At the r2SCAN level, CoGe3 in #65 shows a formation energy of 0.18 eV/atom.